When MoOI4_ads on molybdenum (321) is calculated with detailed balance with unit sticking on r²SCAN+rVV10//rev-vdW-DF2 (remark: the same calculation in rev-vdW-DF2 missed its lab check on binding energies; some starts fell apart, so it may be short-lived), the common logarithm of the desorption rate coefficient k_des in s⁻¹ at 200 °C is -79.9, the common logarithm of the desorption rate coefficient k_des in s⁻¹ at 300 °C is -62.8 and the common logarithm of the desorption rate coefficient k_des in s⁻¹ at 400 °C is -50.8.
When RuO3_ads on ruthenium (10-11) is calculated with detailed balance with unit sticking on r²SCAN+rVV10//rev-vdW-DF2 (remark: the same calculation in rev-vdW-DF2 missed its lab check on binding energies), the common logarithm of the desorption rate coefficient k_des in s⁻¹ at 200 °C is -49.0, the common logarithm of the desorption rate coefficient k_des in s⁻¹ at 300 °C is -37.3 and the common logarithm of the desorption rate coefficient k_des in s⁻¹ at 400 °C is -29.0.
When atomic Cl adsorbed on Mo/Si-terminated tetragonal MoSi2(110) is calculated with detailed balance with unit sticking on r²SCAN+rVV10//rev-vdW-DF2 (remark: the same calculation in rev-vdW-DF2 missed its lab check on binding energies), the common logarithm of the desorption rate coefficient k_des in s⁻¹ at 200 °C is -25.4, the common logarithm of the desorption rate coefficient k_des in s⁻¹ at 300 °C is -18.6 and the common logarithm of the desorption rate coefficient k_des in s⁻¹ at 400 °C is -13.7.
When cyclic C(CH2)CHCHCHCH adsorbed on the Rh(211) surface is calculated with detailed balance with unit sticking on rev-vdW-DF2 (remark: this method missed its lab check on binding energies), the common logarithm of the desorption rate coefficient k_des in s⁻¹ at 200 °C is -20.9, the common logarithm of the desorption rate coefficient k_des in s⁻¹ at 300 °C is -14.1 and the common logarithm of the desorption rate coefficient k_des in s⁻¹ at 400 °C is -9.3.
When Zn(C2H5)Cl adsorbed on Ir(111) is calculated with detailed balance with unit sticking on rev-vdW-DF2 (remark: this method missed its lab check on binding energies; a bond is so stretched that an adsorbate may be little more than its pieces; some starts fell apart, so it may be short-lived), the common logarithm of the desorption rate coefficient k_des in s⁻¹ at 200 °C is -0.7, the common logarithm of the desorption rate coefficient k_des in s⁻¹ at 300 °C is 2.2 and the common logarithm of the desorption rate coefficient k_des in s⁻¹ at 400 °C is 4.1.
When CH3CH(CH3)NCH2/NiAl(110) with mixed Al/Ni termination is calculated with detailed balance with unit sticking on r²SCAN+rVV10//rev-vdW-DF2 (remark: the same calculation in rev-vdW-DF2 missed its lab check on binding energies), the common logarithm of the desorption rate coefficient k_des in s⁻¹ at 200 °C is 3.9, the common logarithm of the desorption rate coefficient k_des in s⁻¹ at 300 °C is 6.4 and the common logarithm of the desorption rate coefficient k_des in s⁻¹ at 400 °C is 8.1.
We ran detailed balance with unit sticking on rev-vdW-DF2 on the Si-terminated C49-TiSi2(021) slab (cell edges a < c < b) with adsorbed SiBrCl3 (remark: this method missed its lab check on binding energies) and found that its common logarithm of the desorption rate coefficient k_des in s⁻¹ at 200 °C is 13.1, its common logarithm of the desorption rate coefficient k_des in s⁻¹ at 300 °C is 13.6 and its common logarithm of the desorption rate coefficient k_des in s⁻¹ at 400 °C is 13.9.
We ran detailed balance with unit sticking on r²SCAN+rVV10//rev-vdW-DF2 on RhH(PF3)4 adsorbed on Si-terminated MnP-type RhSi(011) (axes b < a < c) (remark: the same calculation in rev-vdW-DF2 missed its lab check on binding energies) and found that its common logarithm of the desorption rate coefficient k_des in s⁻¹ at 200 °C is 9.6, its common logarithm of the desorption rate coefficient k_des in s⁻¹ at 300 °C is 10.9 and its common logarithm of the desorption rate coefficient k_des in s⁻¹ at 400 °C is 11.8.
We ran detailed balance with unit sticking on rev-vdW-DF2 on SiHF3/CoSi2(111) (Si-terminated) (remark: this method missed its lab check on binding energies) and found that its common logarithm of the desorption rate coefficient k_des in s⁻¹ at 200 °C is 13.5, its common logarithm of the desorption rate coefficient k_des in s⁻¹ at 300 °C is 13.7 and its common logarithm of the desorption rate coefficient k_des in s⁻¹ at 400 °C is 13.7.